Calculated properties

compound & case & functional & remark & shortest Nb-O distance (Nb with 6 neighbors) [Å] & longest Nb-O distance (Nb with 6 neighbors) [Å] & shortest Nb-Br distance (Nb with 6 neighbors) [Å] & longest Nb-Br distance (Nb with 6 neighbors) [Å] \\
\hline
single-layer NbOBr$_2$ with the NbOI$_2$-type structure & +2% uniaxial strain along the halogen-bridged direction with the perpendicular axis clamped, polar-start relaxation & r²SCAN+rVV10 & not checked against measurements & 1.82 & 2.05 & 2.59 & 2.70 \\